Q: What does PBE0-D3(BJ) on r²SCAN+rVV10 geometries give for the reaction Ge-Se + HCl → Ge-Cl + H-Se of one molecule with one Ge-Se bond in GeSe2 with an amorphous structure (minimum from a search over such bonds) (remark: barely checked against measurements; a learned potential made the glass; probably about 0.2 eV too low, to judge by coupled cluster on molecules)?
A: The energy of the activated complex relative to the free gas and the bare glass is 0.17 eV.

Q: What does RPBE give for Bi diffusion along the coincidence interface of Cu(111) with bcc Ta(110) (heterointerface cell of 14:10 surface cells at 10.2°, Ta lattice strained to fit by 3.1% and -2.7%) (remark: the same calculation in r2SCAN missed its lab check; an idealized interface)?
A: The activation enthalpy of diffusion in the [-101] direction, including any defect formation enthalpy is 1.31 eV, the activation enthalpy of diffusion in the [1-21] direction, including any defect formation enthalpy is 1.31 eV, the activation energy in the easiest direction minus the bulk value is 0.04 eV and the Q_gb,min − Q_bulk + E_seg is -0.59 eV.

Q: What does PBEsol on rescaled r²SCAN geometries give for an unsupported 3.02-nm-thick nanosheet with (111) faces, made of cubic ScAl (No. 221) (31 atomic planes thick, aluminum outermost on each side)?
A: The density of states at the Fermi level is 0.431 states/(eV atom).

Task: estimate the HSE result for the N-decorated V_O near the interface between the (100) face of orthorhombic HfO2 and amorphous SiO2 (0.7 Å from interface 1, on the orthorhombic HfO2 side) (remark: one site in one model).
Answer: integrated spin density in charge state +1 0.00 Bohr magnetons, minimum bond length at the N atom (N–O bond), charge state +1 1.503 Å and q_IAO(N), charge state +1 -0.56 e

Q: What does rev-vdW-DF2 give for an interstitial N atom beneath the Mo(111) surface (nitrogen overlayer of 9.7 atoms/nm² (5 per cell), most loosely bound atom at its most stable interstitial site within a depth of 2.15 Å, others left adsorbed) (remark: the layer reconstructs the surface, and other reconstructions may be lower; metastable, as a structure with one of the layer's atoms under the surface lies lower)?
A: The N vib. freq. (fixed host, min. of 3 modes) is 434 cm^-1, the intermediate frequency among the three frozen-host vibrational modes of the nitrogen atom is 452 cm^-1 and the vibrational wavenumber of N in the frozen host (highest of its three modes) is 662 cm^-1.

Q: What does RPBE on rescaled r²SCAN geometries give for Pt2Si (I4/mmm) (remark: not checked against measurements)?
A: The bulk Sharvin conductance per unit area in the [11-1] direction at 300 K is 0.784 ×10¹⁵ S/m².

Task: estimate the transition-state theory with Eckart tunneling on ωB97M-V//ωB97X-D3(BJ) result for the gas-phase formation of Al(CH3)(OOH)Cl and CH4 from Al(CH3)2Cl and H2O2 by protonolysis (remark: this method missed its lab check on rates).
Answer: decadic logarithm of the reaction rate constant in cm³ per molecule per second at 100 °C in the high-pressure limit -14.4, decadic logarithm of the reaction rate constant in cm³ per molecule per second at 200 °C in the high-pressure limit -14.3, decadic logarithm of the reaction rate constant in cm³ per molecule per second at 300 °C in the high-pressure limit -14.2 and decadic logarithm of the reaction rate constant in cm³ per molecule per second at 400 °C in the high-pressure limit -14.1

Task: estimate the HSE result for a near-interface V_Si for HfO2/SiO2 on Si0.75Ge0.25(001) with the in-plane lattice constant of Si (7.3 Å into the Si0.75Ge0.25 from interface 4, the lower (001) face of Si0.75Ge0.25 against SiO2, at a site bonded to 1 Ge + 3 Si, Fermi level at the VBM of Si0.75Ge0.25, against Si) (remark: one site in one model; a nearby site is lower; a lower state of another sort isn't counted; includes a wider rearrangement of the stack; not checked against measurements).
Answer: formation energy of the defect with charge q = 0 3.65 eV

Q: What does r²SCAN ΔSCF on r²SCAN+rVV10 geometries give for a Zn atom (in CH3Zn; bonded to C, and to 3 Co of the surface) of reacted ZnMe2 (split into CH3Zn (on Co) and CH3 (on Co)) on bare Co(0001) (coverage 1.19 per nm²) (remark: its lab check passed, but had no case like this; its calibration, in a metal, may not carry over; other products may be lower)?
A: The Zn 2p3/2 binding energy (referenced to the Fermi level, calibrated to one measured line) is 1021.18 eV.

Task: estimate the RPBE//r²SCAN+rVV10 result for the reaction Al(NMe3)2* + 3 F* → Al vacancy + AlF3(NMe3)2(g) at a top Al atom (originally bonded to 3 F and 3 O) on fluorinated α-phase Al2O3(0001) with 10.2 F per square nanometre (restructured surface, 1.37 nm² supercell) (remark: not checked against measurements; a state may be metastable; the surface has many rebuilt forms, and lower ones may exist).
Answer: etch product desorption energy 1.45 eV

Task: estimate the r²SCAN result for Ca migration by the vacancy mechanism in NiSi (Pnma) (on Si's site, paired with a vacancy of Si, axes b < a < c, rich limits set by the pure elements or spontaneous vacancies, ignoring other compounds) (remark: this method missed its lab check; an upper bound; diffusion in real samples may be far faster).
Answer: E_a for diffusion, equilibrium c_v, Ni-rich 1.47 eV and E_a for diffusion, equilibrium c_v, Si-rich 2.41 eV

Task: estimate the HSE06-D3(BJ)//r²SCAN+rVV10 with a ωB97M-V cluster correction result for the reaction H(g) + F* → HF(g) (abstraction by a radical) at a surface Ge atom on F-terminated Ge(111) (1.25 nm² surface cell) (remark: r2SCAN+rVV10 missed its lab check on barriers).
Answer: E_a from the adsorbed state 0.52 eV, ΔE_TS with reactants at infinite separation as reference 0.53 eV, reverse activation energy from the adsorbed products 2.32 eV and overall reaction barrier, maximum energy rise from any state to a subsequent state, including product desorption 0.53 eV

Q: What does r²SCAN on r²SCAN+rVV10 geometries give for a C atom (in C12H31MoN4, which has no bond to the surface; bonded to 3 H and N; C-N 1.48 Å; one of 3 alike) of reacted Mo(NtBu)2(NMe2)2 (turned into C12H31MoN4 (with H from the slab, with no bond to the surface)) on Ru(0001) with 1 ML of H in fcc sites (coverage 0.63 × 10¹⁴ cm⁻²) (remark: other products may be lower)?
A: The Q_Bader of C (ground state) is 0.26 e and the initial-state ΔBE(C 1s) range across like atoms (max − min) is 0.27 eV.

Q: What does PBEsol ΔSCF on r²SCAN+rVV10 geometries give for a Br atom (bonded to Al of the surface; accepting an H bond from F) of reacted HBr (split into Br (on Al) and H (on F)) on AlN(0001), with three F for every four top Al atoms (coverage 1.00 per nm²) (remark: not checked against measurements; the slab has an unscreened polarization field; other products may be lower)?
A: The E_B(Br 3d5/2) − E_B(Br 3d5/2, Br bonded to H in HBr gas) is -1.50 eV.

Q: What does HSE give for the H–N complex (H_i–N_B) in hexagonal BN (at the measured lattice, charge -2, spin 1/2, about C1 symmetry, nucleus: N with 1 N at 1.35 Å and 2 B at 1.50 to 1.56 Å, part of the defect and with the most spin)?
A: The principal component of A(¹⁴N) with the smallest absolute value is -2.76 MHz, the ¹⁴N principal hyperfine coupling constant (middle by magnitude) is -3.68 MHz, the A(¹⁴N) principal value (largest in magnitude) is 83.3 MHz and the core spin-polarisation contribution to the ¹⁴N Fermi contact term is -28.6 MHz.

Q: What does r²SCAN give for an O atom (neighbours Ga at 1.89 Å (which has 4 O), In at 2.09 Å (5 O), In at 2.22 Å (5 O), In at 2.30 Å (5 O); 2.52 Å from the defect) at an O vacancy holding one H (charge -1; as H on metal; the missing O was bonded to 1 In and 2 Ga; nearest metals Ga at 1.6 Å, Ga at 1.6 Å, In at 2.3 Å, In at 3.4 Å and Ga at 3.6 Å) in amorphous In-Ga oxide (In:Ga = 1:1) (remark: such values missed their lab check; a learned potential made the glass; metals trap two of the electrons, and in HSE06 such forms are almost never as stable as charge +1)?
A: The ¹⁷O quadrupole coupling C_Q (eQV_zz/h) is 3.40 MHz and the quadrupolar asymmetry is 0.51.

Q: What does ωB97M-V/SMD//B3LYP-D4 give for the aqueous cleavage of the Si-Ge bond of SiH2(GeH3)-GeH3 (a cluster model of SiGe) by F⁻ (2 further explicit waters, etchant at 1 mol/L, associative path) (remark: this method missed its lab check; no saddle was found, so a constrained structure stands in for it; in ωB97M-V/SMD it lies below a neighboring minimum, so is no barrier from that side)?
A: The G_rel(TS2) at 25 °C (Si–Ge bond rupture, isolated reactants = 0) is 49.9 kJ mol⁻¹.

Q: What does r²SCAN-D4//ωB97X-D3(BJ) give for the gas-phase dissociative electron attachment e⁻ + CrO2(OEt)2 → CrO(OEt)2 + O⁻ (remark: not checked against measurements; the double hybrid and the other functionals disagree)?
A: The 0 K thermochemical limit for the reaction is 3.84 eV.

Task: estimate the r²SCAN-D4//ωB97X-D3(BJ) result for the gas-phase ion-pair formation e⁻ + VCpF → VCp⁺ + F⁻ + e⁻ (remark: not checked against measurements).
Answer: 0 K thermochemical limit for the reaction 9.09 eV

Q: What does B3LYP-D4/C-PCM with no outer waters give for Bi(C2H4NO2)2(H2O)3⁺ (aq) (roughly pentagonal bipyramidal, singlet, ligand bound by 2 amine N and 2 carboxyl O; ligand, in any protonation state: glycinate)?
A: The length of the shortest bond between Bi and a carboxyl O of the ligand is 2.265 Å, the d_max(Bi–O_carboxyl) is 2.302 Å, the shortest Bi–N bond length to the ligand's amine N donors is 2.443 Å, the d_max(Bi–N_amine) is 2.505 Å, the d_min(Bi–OH2) is 2.683 Å and the longest Bi–O(H2O) bond is 2.769 Å.

Q: What does rev-vdW-DF2 give for cyclo[CH2CH2CH2CH2CH2] adsorbed on Sc/Si-terminated ScSi(010) (axes c < a < b) (remark: this method missed its lab check on binding energies)?
A: The harmonic free energy of adsorption at 10 Pa and 200 °C is 0.69 eV, the harmonic free energy of adsorption at 10 Pa and 300 °C is 0.94 eV and the harmonic free energy of adsorption at 10 Pa and 400 °C is 1.19 eV.

Q: What does HSE give for B on Ga's site next to Fe on Ga's site in wurtzite GaN (P63mc) (charge 0, spin 5/2, about C1 symmetry)?
A: The integrated spin density summed over all B sites is 0.01 electrons, the integrated spin density summed over all Fe sites is 4.14 electrons, the integrated spin density summed over all Ga sites is 0.09 electrons and the integrated spin density summed over all N sites is 0.76 electrons.

Q: What does a mean-field microkinetic model on rev-vdW-DF2 (worse than guessing on published processes) give for thermal ALD of Ir on Ir(211) from Ir(C2H4)2(acac), then H2O (doses: 10 Pa for 2 s then 100 Pa for 10 s, with 5 s purges, acac: acetylacetonate) (remark: this model missed its lab check; every site acts as a step edge in the model; the model has no sink for the precursor's carbon, so any that stays limits growth; no sign that the precursor is stable; rests on which adsorbates are assumed to crowd each other; the precursor may go on decomposing, so the real window may end far lower; the film may be impure)?
A: The upper temperature limit of the ALD window (scanned from 50 to 400 °C) is 400 °C.

Q: What does r²SCAN+rVV10//rev-vdW-DF2 give for the CoH(PF3)3 adsorbate on the Co/Si-terminated CoSi2(110) facet (remark: the same calculation in rev-vdW-DF2 missed its lab check)?
A: The formation energy (reference phases: Co(s), HF(g), PH3(g), H2(g)) is -8.66 eV.

Q: What does HSE06 ΔSCF on r²SCAN+rVV10 geometries give for a Nb atom (bonded to 5 Cl, and to O of the surface) of intact adsorbed NbCl5 on amorphous HfO2 surface at a coverage of 6.7 OH per nm² (coverage 0.84 × 10¹⁴ cm⁻²) (remark: not checked against measurements; one small patch, and a learned potential made the glass; a bond of the surface opens; less sure, as electrons probably drifted into a level that the hole pulls down; less sure for a transition metal in a compound)?
A: The Nb 3d5/2 binding energy shift relative to Nb bonded to 5 Cl in gas-phase NbCl5 is -2.58 eV.

Task: estimate the HSE06 ΔSCF on r²SCAN+rVV10 geometries result for a Si atom (in H2ISi; bonded to 2 H and I, and to F of the surface) of reacted SiH2I2 (split into FH2ISi (with F from the slab, with no bond to the surface) and I (on Si)) on Si(100)-(2×1), with one F on each dimer atom (coverage 0.85 per nm²) (remark: not checked against measurements; other products may be lower).
Answer: Si 2p3/2 binding energy minus that of Si coordinated by 2 H and 2 I in gas-phase SiH2I2 -0.06 eV

Task: estimate the HSE06 ΔSCF on r²SCAN+rVV10 geometries result for a surface O atom (bonded to H and 2 La, and to Al of the adsorbate; donating an H bond to O; 0.2 Å above the adsorbate-free surface's top heavy atom) beside the adsorbed product of the step O-H* + AlMe2Cl → O-AlMeCl* + CH4 on hydroxylated h-La2O3(0001) with 10.0 OH nm⁻² (coverage 0.83 × 10¹⁴ cm⁻²) (remark: its lab check passed, but had no case like this; one of several forms of this termination; the surface is metastable, as it has a lower form; the product may have lower forms; a little less sure, as it converged slowly).
Answer: O 1s binding energy (referenced to the vacuum level of the adsorbate-free surface, calibrated to one measured line) 535.16 eV

Q: What does r²SCAN give for an O atom (bonded to 2 In and 2 Ga; 3.28 Å from the defect) at interstitial H (charge +1; as a hydroxyl; nearest metals Ga at 2.2 Å, Ga at 2.5 Å, In at 2.6 Å, Ga at 2.8 Å and Ga at 3.0 Å) in amorphous In-Ga oxide (In:Ga = 1:5) (remark: not checked against measurements; a learned potential made the glass; without the cell's charged background, about 0.2 eV higher per unit of positive charge; with the core hole its sign may differ)?
A: The initial-state O 1s core-level binding energy shift relative to the O average in the defect-free film is 0.17 eV and the O 1s binding energy shift in the initial-state approximation, relative to the same atom without the defect is 0.36 eV.

Q: What does rev-vdW-DF2//r²SCAN+rVV10 give for the reaction Al* + 3 F* + CH3SH(g) → Al vacancy + AlF2(SCH3)(g) + HF(g) at a top Al atom (originally bonded to 6 F) on six-coordinate site of α-AlF3(01-12) (1.92 nm² surface cell) (remark: r2SCAN+rVV10 missed its lab check on which materials etch)?
A: The overall energy of reaction per atom etched is 5.51 eV.

Q: What does PBEsol on r²SCAN+rVV10 geometries give for perovskite-type SrHfO3 in which 1 Sr are replaced by Bi and 1 Sr by K, per 8 formula units (lowest in energy of the configurations tested, no applied stress, space group Pm, referred to pseudocubic axes a ≤ b ≤ c) (remark: not checked against measurements)?
A: The mean Born dynamical charge of strontium in the a direction is 2.45 e, the average Born effective charge of Sr along the b axis is 2.55 e, the average Born effective charge of Sr along the c axis is 2.59 e, the mean Born dynamical charge of bismuth in the a direction is 4.44 e, the average Born effective charge of Bi along the b axis is 4.70 e and the average Born effective charge of Bi along the c axis is 4.11 e.

Q: What does harmonic transition-state theory on r²SCAN+rVV10//rev-vdW-DF2 give for the reaction AlH3(N(CH3)3)* → AlH3* + N(CH3)3* on Al/Sc-terminated Al3Sc(111) precovered with 6.9 Cl per nm² (1.16 nm² cell) (remark: the same calculation in rev-vdW-DF2 missed its lab check on clean surfaces' barriers; an adsorbed state may be short-lived; it may split as it lands; only an estimate, as no saddle converged; may be too fast, as any rise to the separated fragments isn't counted)?
A: The decadic logarithm of the forward rate coefficient in s⁻¹ at 200 °C is 5.4, the decadic logarithm of the forward rate coefficient in s⁻¹ at 300 °C is 6.8 and the decadic logarithm of the forward rate coefficient in s⁻¹ at 400 °C is 7.9.

Q: What does r²SCAN ΔSCF give for an In atom (with a share of the trapped electrons; neighbours O at 2.14, 2.18, 2.23, 2.32 and 2.45 Å; nearest metal In at 3.03 Å; 2.69 Å from the defect) at interstitial H (charge -1; as a hydroxyl; nearest metals In at 2.6 Å, In at 2.7 Å, In at 2.7 Å, In at 3.0 Å and In at 3.1 Å) in non-crystalline In-Zn oxide of metal composition In:Zn = 5:1 (remark: not checked against measurements; a learned potential made the glass; it may ionize in a larger cell; metals trap two of the electrons, and in HSE06 such forms are almost never as stable as charge +1; includes a lasting rearrangement of the glass; without the cell's charged background, about 0.2 eV higher per unit of positive charge)?
A: The In 3d core-level binding energy shift relative to the In average in the defect-free film is -0.55 eV.